bare Mo(110) surface, acetone adsorbed, 1.12 nm² cell by r2SCAN+rVV10 (remark: the adsorbed molecule has a nearly broken bond) → E_ads of the molecule (negative = bound) -2.15 eV
OH-terminated amorphous SiO2 (4.1 OH nm⁻²), H2O adsorbed on a full inhibitor layer of 2,2,6,6-tetramethyl-3,5-heptanedione (enol) (bound by Hthd + OH* → C11H19O2* + H2O; 1.4 per nm²), 1.45 nm² cell by ωB97M-V//r2SCAN+rVV10 (remark: r2SCAN+rVV10 missed its lab check on layers' densities and losses; one patch of a glass that a learned potential made; the reference surface relaxed to a lower form; the slab has a lower form) → E_ads of the molecule (negative = bound) -0.44 eV
bare Cu(111), bis(ethylcyclopentadienyl)ruthenium adsorbed on a full inhibitor layer of ethanethiol (bound by EtSH → C2H5S* + ½ H2; 6.1 per nm²), less one molecule per cell,, 1.48 nm² cell by optB88-vdW//r2SCAN+rVV10 (remark: not checked against measurements) → E_ads of the molecule (negative = bound) -1.01 eV
TiN(111) slab with NH groups filling all the positions that would continue the N sublattice, butanethiol adsorbed, 0.93 nm² cell by rev-vdW-DF2//r2SCAN+rVV10 (remark: not checked against measurements) → E_ads of the molecule (negative = bound) -0.52 eV
hydroxylated m-ZrO2(-111) with 4.5 bridging OH/nm², bis(tert-butylimido)bis(dimethylamido)molybdenum adsorbed, 1.33 nm² cell by HSE06-D3(BJ)//r2SCAN+rVV10 (remark: not checked against measurements; includes a rearrangement of the surface) → E_ads of the molecule (negative = bound) -2.44 eV
chlorinated monoclinic HfO2(-111), with 2.3 terminal Cl and 6.9 bridging Cl per nm², butanethiol adsorbed, 1.31 nm² cell by r2SCAN+rVV10 (remark: not checked against measurements; includes the strain of a crowded layer) → E_ads of the molecule (negative = bound) -0.53 eV
OH-terminated amorphous Al2O3 (7.2 OH nm⁻²), bis(ethylbenzene)molybdenum adsorbed on a full inhibitor layer of bis(dimethylamino)dimethylsilane (bound by SiMe2(NMe2)2 + H* → SiC4H12N* + C2H7N; 1.8 per nm²), 1.11 nm² cell by rev-vdW-DF2//r2SCAN+rVV10 (remark: not checked against measurements; crowded by its periodic images; one patch of a glass that a learned potential made; the slab has a lower form) → E_ads of the molecule (negative = bound) -0.74 eV
bare W(110) surface, (diisopropylamino)silane adsorbed on a full inhibitor layer of (dimethylamino)trimethylsilane (bound by SiMe3(NMe2) → SiC5H14N* + ½ H2; 2.0 per nm²), less one molecule per cell,, 1.48 nm² cell by r2SCAN+rVV10 (remark: not checked against measurements) → E_ads of the molecule (negative = bound) -3.63 eV
amorphous WO3 with 4.1 OH per nm² (a model of tungsten's native oxide), methoxo(methyl)bis(methylcyclopentadienyl)hafnium adsorbed, 1.46 nm² cell by r2SCAN+rVV10 (remark: not checked against measurements; one patch of a glass that a learned potential made) → E_ads of the molecule (negative = bound) -1.41 eV
amorphous Si3N4 with 4.3 NH2 and 4.3 NH per nm², HfCl4 adsorbed on a full inhibitor layer of butyltrihydroxysilane (bound by Si(nBu)(OH)3 + NH2* → SiC4H11O3* + NH3; 3.4 per nm²), less one molecule per cell,, 1.16 nm² cell by ωB97M-V//r2SCAN+rVV10 (remark: not checked against measurements; one patch of a glass that a learned potential made; the reference layer relaxed to a lower form; the slab has a lower form) → E_ads of the molecule (negative = bound) -1.95 eV
amorphous MoO3 with 4.1 OH per nm² (a model of molybdenum's native oxide), MoO2Cl2 adsorbed on a full inhibitor layer of butylphosphonic acid (bound by BuPO3H2 + OH* → PC4H10O3* + H2O; 3.4 per nm²), 1.46 nm² cell by optB88-vdW//r2SCAN+rVV10 (remark: not checked against measurements; one patch of a glass that a learned potential made) → E_ads of the molecule (negative = bound) -0.73 eV
Si(100)-2×1:H, with a single H on every dimer atom, B2H6 adsorbed, 1.18 nm² cell by r2SCAN+rVV10 (remark: not checked against measurements) → E_ads of the molecule (negative = bound) -0.18 eV
OH-terminated amorphous Ta2O5 (4.7 OH nm⁻²), HfI4 adsorbed, 1.27 nm² cell by ωB97M-V//r2SCAN+rVV10 (remark: not checked against measurements; includes a surface proton's move; one patch of a glass that a learned potential made; the slab has a lower form) → E_ads of the molecule (negative = bound) -2.79 eV
bare Ru(0001) surface, bis(cyclopentadienyl)ruthenium adsorbed on a full inhibitor layer of aniline (bound by aniline → C6H6N* + ½ H2; 1.9 per nm²), 1.57 nm² cell by rev-vdW-DF2//r2SCAN+rVV10 (remark: not checked against measurements) → E_ads of the molecule (negative = bound) -0.76 eV
Cu2O(100) with 5.6 bridging OH per nm² (a model of copper's native oxide), carrying the product of RuCp2 → C10H9Ru* + H* (by C-H scission, and then H2O leaves to the gas, taking the surface's OH with it), H2 adsorbed, 1.43 nm² cell by optB88-vdW//r2SCAN+rVV10 (remark: not checked against measurements; the precursor's own reaction is doubtful) → E_ads of the molecule (negative = bound) -0.11 eV
OH-terminated amorphous TiO2 (4.1 OH nm⁻²), MoOCl4 adsorbed, 1.46 nm² cell by ωB97M-V//r2SCAN+rVV10 (remark: not checked against measurements; one patch of a glass that a learned potential made) → E_ads of the molecule (negative = bound) -1.28 eV
bare Co(0001) surface, bis(ethylcyclopentadienyl)ruthenium adsorbed on a full inhibitor layer of acetylacetone (enol) (bound by Hacac → C5H7O2* + ½ H2; 2.7 per nm²), less one molecule per cell,, 1.47 nm² cell by rev-vdW-DF2//r2SCAN+rVV10 (remark: not checked against measurements) → E_ads of the molecule (negative = bound) -0.84 eV
hydroxylated wurtzite ZnO(0001), with 5.6 bridging OH per nm², tetrakis(dimethylamido)hafnium adsorbed, 1.08 nm² cell by r2SCAN+rVV10 (remark: not checked against measurements; includes a rearrangement of the surface; the polar slab has an unscreened field) → E_ads of the molecule (negative = bound) -3.54 eV